We ran rev-vdW-DF2//r2SCAN+rVV10 on the etch step (*N)2SiCl2 + HCl(g) → (*N)SiCl3 + *NH (HCl breaking the Si-N back bond; once the site has reacted with 1 HCl; the site also has a dative bond to *NH2) on Cl/NH-terminated β-Si3N4(0001) (6.0 Cl/nm², 6.0 NH/nm²) (1.50 nm² slab model) (remark: not checked against measurements; includes the relief of any strain from the step before; other bonds change too) and found that its E(product) − E(separated reactants) is -1.28 eV. When the reaction Al(CH3CH(CH2)CH3)3* → Al(CH3CH(CH2)CH3)2* + CH3CH(CH2)CH3* on Al/Ni-terminated NiAl(110) precovered with 1.8 CH3CH(CH2)CH3 per nm² (1.64 nm² cell) is calculated with r2SCAN+rVV10//rev-vdW-DF2 (remark: the same calculation in rev-vdW-DF2 missed its lab check on clean surfaces' barriers; the clean surface's value is doubtful), the transition-state energy relative to that on the clean surface, both referenced to the gas phase is -0.02 eV.